DFT results

Q: What does r2SCAN+rVV10 give for Br6Fr2InK in Fm-3m?
A: The nearest neighbours (In–Br) is 2.67 Å, the nearest neighbours (K–Br) is 3.06 Å and the nearest neighbours (Fr–Br) is 4.06 Å.

Task: estimate the DFT (r2SCAN) result for zinc-blende Sn0.5Ge0.5.
Answer: nearest neighbours (Sn–Ge) 2.65 Å

Q: What does DFT (r2SCAN) give for Hf2P in Pnnm?
A: The nearest neighbours (Hf–P) is 2.59 Å.

Q: What does r2SCAN+rVV10 give for Bi4In15Sn in P4/mmm?
A: The nearest neighbours (In–In) is 3.26 Å, the nearest neighbours (In–Sn) is 3.26 Å and the nearest neighbours (In–Bi) is 3.30 Å.